compound & symmetry & system & lab value & functional & remark & result \\
\hline
CoNiGeSi & P21, no. 4 & (100) slab, 13.7-Å-thick slab & - & LDA & - & density of electronic states g(E) within roughly 0.2 eV on either side of the Fermi level 0.455 states/eV per atom \\
beta-LiPb & - & (110) slab, 12.4-Å-thick slab & - & revPBE & - & vacuum work function 3.64 eV \\
NaTlGa2Te4 & I422, no. 97 & - & - & PET-MAD-S 1.6 (machine-learned potential) & - & G_VRH 13.03 GPa; modulus of elasticity (Hill average) 33.08 GPa; maximum phonon frequency at Γ (simulation cell) 229.3 cm-1; mixing energy relative to TlGaTe2 and NaGaTe2 in the I4/mcm structure 2.563 meV/atom; Voigt-Reuss-Hill Poisson ratio ν_VRH 0.270; longitudinal sound velocity vl (polycrystalline) 2.627 km s⁻¹ \\
Hf5ZrN6 & P-6m2, no. 187 & - & - & PBEsol & doubtful: it includes the strain energy of another functional's geometry & heat of formation -1.87 eV atom⁻¹ \\
LaYH6O6 & P-6 & neutral Li interstitial, 28-atom cell & - & PBEsol & - & M_tot per cell 1 μB; largest on-site spin moment 0.027 μB \\
TiSiC2 & P3m1, no. 156 & (11-20) slab, 9.7-Å-thick slab & - & PBEsol & - & surface formation energy 2.05 J/m^2 \\
ZrTi4N5 & I4/m & (001) surface, 8.6 Å film & - & PBE & - & vacuum work function 2.60 eV \\
NaLiNb2O6 & R3 & - & - & HSE06@PBE & - & computed bandgap energy 5.14 eV \\
VN & P63/mmc & (10-10) surface, 4.8 Å film & - & r2SCAN & - & density of electronic states g(E) within roughly 0.2 eV on either side of the Fermi level 0.858 states/eV per atom \\
Zn3AlGaO6 & R3m, no. 160 & - & - & PBE & - & a-axis lattice constant 3.190 Å; c lattice constant 41.93 Å \\
rhombohedral MoS2 & - & free-standing 2D crystal, 5-layer stack & MoS2 (P63/mmc): electron affinity = 4 eV & HSE06@PBE & doubtful & electron affinity χ 4.16 eV \\
Mg6CdHgF16 & C2/m, no. 12 & - & - & SevenNet-l3i5 (machine-learned potential) & - & V/N 12.6 Å³/atom \\
W3SeS5 & - & free-standing 2D crystal & - & GFN1-xTB (tight binding) & doubtful: the cell and its end members may not have kept one structure & mixing energy relative to isostructural WSe2 and WS2 sheets -2.39 meV/atom \\
GeSi2C2Sn & P3m1, no. 156 & (11-20) slab, 5.2-Å-thick slab & - & PBE & doubtful: it includes the strain energy of another functional's geometry & surface formation energy 0.95 J/m^2 \\
Ta3CN2 & Amm2, no. 38 & (010) slab, 4.6-Å-thick slab & - & PBE & - & mean NN distance 2.029 Å; geometric slab thickness excluding atomic radii 3.516 Å; separation of the closest pair of atoms 2.001 Å \\
YZrB4 & Immm, no. 71 & - & - & SevenNet-0 (machine-learned potential) & - & V/N 11.1 Å³/atom \\
Ni4AgCuSnSb & I-4m2, no. 119 & - & - & BLYP & - & density of electronic states g(E) within roughly 0.4 eV on either side of the Fermi level 0.522 states/eV per atom \\
GeSi2N4 & Cc, no. 9 & neutral germanium vacancy (V_{Ge}), supercell size: 28 atoms, reference: pure elements & - & LDA & doubtful: it includes the strain energy of another functional's geometry & defect formation energy 9.11 eV \\
InAl3C3 & P-6m2, no. 187 & - & - & MACE-MPA-0 (machine-learned potential) & - & G_VRH 44.23 GPa; modulus of elasticity (Hill average) 119.9 GPa; second-order elastic constant C11 248.7 GPa; second-order elastic constant C12 133.1 GPa; second-order elastic constant C13 60.76 GPa; second-order elastic constant C33 246.9 GPa \\
Al3InAsSb3 & R3m, no. 160 & (11-20) slab, 4.3-Å-thick slab & - & MACE-MPA-0+D3(BJ) (machine-learned potential) & - & surface formation energy 0.79 J/m^2 \\
GeAsSe & Pnna, no. 52 & free-standing 2D crystal, 1 monolayer & - & PBE+D3(BJ) & - & cleavage energy Ecl 0.36 J/m^2 \\
AuCrS2 & R-3m & neutral C interstitial, 32-atom cell & - & r2SCAN & - & M_tot per cell 2 μB; largest on-site spin moment 2.962 μB \\
Co3NiFe4 & Im-3m, no. 229 & neutral antisite iron on the nickel sublattice (Fe_{Ni}), supercell size: 32 atoms, reference: pure elements & - & SevenNet-0 (machine-learned potential) & - & defect formation energy -0.33 eV \\
TaMoC2 & Imm2 & - & - & PET-OMAD-S (machine-learned potential) & - & bulk modulus K 302 GPa \\